First-principles data

formula & symmetry & case & functional & remark & result \\
\hline
4H-SiC & - & As at the Si position (AsSi), 4H polytype, quasi-cubic (k) Si site, charge +1, no free-carrier scattering, 1e20 defects/cm³, averaged over directions & r²SCAN + T-matrix and Boltzmann transport & this method missed its lab check on dopants that give free carriers; the defect's scattering is probably a little low & lattice thermal conductivity at 300 K with defect scattering from force-constant changes only 417 W/(m·K) \\
wurtzite AlN & No. 186 & C at the Al position (CAl), charge -1, C relaxed off the site, no free-carrier scattering, 1e20 defects/cm³, averaged over directions & PBEsol (partly with r²SCAN force constants) + T-matrix and Boltzmann transport & the same calculation in r2SCAN missed its lab check on dopants that give free carriers & LTC at 300 K with the defect modelled solely by its mass difference ΔM 272 W/(m·K) \\
wurtzite GaN & No. 186 & Nb at the Ga position (NbGa), charge +2, no free-carrier scattering, 1e20 defects/cm³, averaged over directions & HSE06 (partly with r²SCAN force constants) + T-matrix and Boltzmann transport & the same calculation in r2SCAN missed its lab check on dopants that give free carriers; from a small supercell, whose images affect the defect strongly & LTC at 300 K with the defect modelled solely by its mass difference ΔM 207 W/(m·K) \\
beta-Si3N4 & - & C at the N position (CN), 2c (on the threefold axis) N site, charge -1, no free-carrier scattering, averaged over directions & HSE06 (partly with r²SCAN force constants) + T-matrix and Boltzmann transport & the same calculation in r2SCAN missed its lab check on dopants that give free carriers; the defect's scattering is probably a little low; the change in the bonds probably reaches beyond the atoms calculated; this method makes the pure crystal's conductivity far too high & phononic thermal conductivity at 300 K with 1 × 10¹⁷ defects per cubic centimeter 204 W/(m·K); lattice thermal conductivity κL (300 K, 1e18 defects/cm³) 204 W/(m·K); phonon contribution to the thermal conductivity at 300 K with 1 × 10¹⁹ defects per cm³ 201 W/(m·K); κL at 300 K with 1 × 10²⁰ defects/cm³ 179 W/(m·K); lattice thermal conductivity at 300 K for a defect concentration of 1 × 10²¹ cm⁻³ 109 W/(m·K) \\
rocksalt MgO & - & K at the Mg position (KMg), charge -1, no free-carrier scattering, 1e20 defects/cm³ & PBEsol (partly with r²SCAN force constants) + T-matrix and Boltzmann transport & the same calculation in r2SCAN missed its lab check on dopants that give free carriers & LTC at 300 K with the defect modelled solely by its mass difference ΔM 50.9 W/(m·K) \\
C & No. 227 & substitutional Hf (HfC), neutral, 1e20 defects/cm³ & r²SCAN + T-matrix and Boltzmann transport & this method missed its lab check & LTC at 300 K with the defect modelled solely by its mass difference ΔM 496 W/(m·K); lattice thermal conductivity at 300 K with defect scattering from force-constant changes only 697 W/(m·K) \\
ZnInGaO4 & R3m & Co on In's site, ordered model, neutral, averaged over directions & HSE06 (partly with r²SCAN force constants) + T-matrix and Boltzmann transport & the same calculation in r2SCAN missed its lab check; the real, disordered material conducts heat much less well & phononic thermal conductivity at 300 K with 1 × 10¹⁷ defects per cubic centimeter 25.4 W/(m·K); lattice thermal conductivity κL (300 K, 1e18 defects/cm³) 25.4 W/(m·K); phonon contribution to the thermal conductivity at 300 K with 1 × 10¹⁹ defects per cm³ 25.2 W/(m·K); κL at 300 K with 1 × 10²⁰ defects/cm³ 23.7 W/(m·K); lattice thermal conductivity at 300 K for a defect concentration of 1 × 10²¹ cm⁻³ 17.1 W/(m·K) \\
B4 ZnO & - & C at the Zn position (CZn), charge +2, C relaxed off the site, no free-carrier scattering, 1e20 defects/cm³, averaged over directions & r²SCAN + T-matrix and Boltzmann transport & this method missed its lab check on dopants that give free carriers; the defect's scattering is probably a little low; rough, as an atom is too loosely held to be harmonic & lattice thermal conductivity at 300 K with defect scattering from force-constant changes only 16.0 W/(m·K) \\